Simulation summary

formula  space group  case  theory  result
CuBaAs2  Cmcm  (001) biaxial strain, ε = -1%  TM  density of states within about 0.2 eV of the Fermi level 0.338 states/eV per atom
LaLuScAu3  I4/mmm  -  DFT-r2SCAN  volume 22.3 Å³ per atom
InB4PAs4  I-4  -  PET-OMAD-S (machine-learned potential)  elastic Debye temperature 519.3 K
Al2MgGeN4  I-42m  (100) biaxial strain, ε = -1.5%  DFT-r2SCAN  energy relative to the unstrained cell 4.607 meV/atom; mean in-plane stress, positive in tension -4.369 GPa